HSE06 gives BaMg2S3 (010) (space group Immm) (slab thickness = 5.2 Å) an electron affinity of 2.12 eV.
HSE06 gives the (11-20) surface of Sc4PtAu2Zn (space group R-3m) (4.7 Å film) an E_vac − E_F of 3.78 eV.
LDA gives a neutral scandium vacancy (V_Sc) in Mg2Sc6C (space group Fm-3m) (36-atom simulation cell, with respect to the elemental phases) (remark: doubtful: it includes the strain energy of another functional's geometry) an E_f of 2.64 eV.
PBEsol+DMFT gives a chlorine atom occupying a carbon lattice site (Cl_C) in V2GaC MAX phase (1 out of 8) a largest lasting magnetic moment of any d shell in the paramagnetic regime of 0.207 Bohr magnetons and an instantaneous d-shell moment (maximum over sites) of 1.856 Bohr magnetons.
GAM predicts that the (100) surface of Cd2HgTe3 (space group Pmn21) (6.9 Å film) has an electron affinity of 3.86 eV.
HSE06 gives CsCdAs (100) (space group P4/nmm) (slab thickness = 6.9 Å) an ionization energy of 3.31 eV.
r2SCAN gives SrLa4Te5 (100) (space group I4/mmm) (slab thickness = 9.1 Å) a surface energy σ of 0.74 J/m^2.
SevenNet-l3i5 (machine-learned potential) predicts that Cs2AuH5 (space group I4mm) has an atomic volume of 23.0 Å^3/atom.
TPSS gives a silicon atom occupying a phosphorus lattice site (Si_P) (site 4 of 8) in TlP5 (thallium pentaphosphide) (space group Pmc21) (1 out of 20) (remark: doubtful) a cell spin magnetic moment of 0.333 Bohr magnetons and a largest on-site spin moment of 0.072 Bohr magnetons.
PBEsol+DMFT predicts that NbWOs6 (space group P-3m1) has a largest lasting magnetic moment of any d shell in the paramagnetic regime of 0.000 Bohr magnetons, an instantaneous d-shell moment (maximum over sites) of 1.704 Bohr magnetons and a quasiparticle mass renormalisation of 1.008.
PBEsol gives neutral lanthanum on the hafnium site (La_Hf) in NaLaHf2O6 (space group Imm2) (simulation box of 30 atoms) a computed max. energy gap near E_F of 3.810 eV and a computed energy gap between occupied and unoccupied states of 0.000 eV.
r2SCAN gives SrAg2GeS4 (space group I222) an atomic volume of 22.6 Å^3/atom.
HSE06 gives Y6Te3Se2 (space group C2/m) a density of states N(E) averaged over approximately E_F ± 0.4 eV of 0.479 states/eV per atom.
r2SCAN predicts that a sulfur atom occupying an oxygen lattice site (S_O) in A-site-ordered perovskite LaRu4Cu3O12 (1 out of 24) has a unit-cell parameter a of 7.512 angstrom, an avg. dopant–NN distance (3 neighbors) of 2.145 angstrom and a relative variation of the volume per atom of 2.448 %.
r2SCAN gives Cd4SSe2Te (100) (space group I-42m) (slab thickness = 15.3 Å) (remark: doubtful: the cell's symmetry or starting geometry may have kept it from a lower structure) a surface energy σ of 0.71 J/m^2.
HSE12 gives Mg2Ga (space group P63/mmc) a density of states N(E) averaged over approximately E_F ± 0.2 eV of 0.321 states/eV per atom.
PBEsol gives Pb2Cd2SnSe5 (010) (space group R-3m) (slab thickness = 8.4 Å) a surface energy σ of 0.34 J/m^2.
vdW-DF predicts that the (100) surface of TiTa2W2Mo4 (space group C2/m) (6.4 Å film) has an E_vac − E_F of 3.89 eV.
r2SCAN predicts that a neutral native gold interstitial (Au_i) in Au9CuIn2 (space group P4/mmm) (24-atom simulation cell, with respect to the elemental phases) has an E_f of 2.08 eV.
PET-OMat-S+D3(BJ) (machine-learned potential) gives a 2D form of InGa5TeSe5 (space group Cm) (2 ML) a cleavage energy E_cl of 0.31 J/m^2.
r²SCAN+D3(BJ) predicts that neutral platinum on the thorium site (Pt_Th) in ThPtIn (space group P-62m) (27-atom simulation cell, with respect to the elemental phases) has an E_f of 2.49 eV.
r2SCAN predicts that Ag2PdSn (11-20) (space group P-6m2) (slab thickness = 4.5 Å) has a computed VBM–CBM gap of 0.00 eV.
HSE06 predicts that Hf5Se4 (110) (space group I4/m) (slab thickness = 7.3 Å) has an E_vac − E_F of 3.37 eV.
LDA gives TiV5CrMo (space group Immm) (remark: doubtful: it includes the strain energy of another functional's geometry) an energy of mixing ΔE_mix (reference states: TiV5Mo2 and TiV5Cr2, both in space group I4/mmm) of 8.262 meV/atom.
PBEsol predicts that the (10-10) surface of Y3PTe2 (space group P-3m1) (3.6 Å film) has a surface energy σ of 1.07 J/m^2.
r2SCAN predicts that permingeatite (Cu3SbSe4) has a unit-cell parameter a of 5.662 angstrom and a length of lattice vector c of 11.31 angstrom. As measured, it has a = 5.654, c = 11.256 Å (tetragonal).
N12-SX gives a germanium atom occupying a magnesium lattice site (Ge_Mg) in MgB4 (magnesium tetraboride) (space group Pnma) (1 out of 8) a computed max. energy gap near E_F of 0.305 eV and a computed energy gap between occupied and unoccupied states of 0.305 eV.
r²SCAN+rVV10 predicts that BiTeS2O (101) (space group P4/nmm) (slab thickness = 11.3 Å) (remark: doubtful) has a density of states N(E) averaged over approximately E_F ± 0.2 eV of 0.212 states/eV per atom.
mBEEF predicts that neutral carbon at an interstitial site (C_i) in Ni6InSn (space group P-6m2) (24-atom simulation cell, with respect to the elemental phases) (remark: doubtful: it includes the strain energy of another functional's geometry) has an E_f of 0.28 eV.
SevenNet-l3i5 (machine-learned potential) gives neutral aluminum on the nitrogen site (Al_N) (site 1 of 3) in GaAlBN3 (space group Cc) (36-atom simulation cell, with respect to the elemental phases) an E_f of 7.62 eV.
HSE06 predicts that BaSrPt2Pb6 (space group Amm2) has a density of states N(E) averaged over approximately E_F ± 0.4 eV of 0.344 states/eV per atom.
MACE-MPA-0 (machine-learned potential) gives a neutral O vacancy (site 3 of 5) in PbBAsO5 (space group P31) (24-atom cell, from the pure elements) an E_f of 1.65 eV.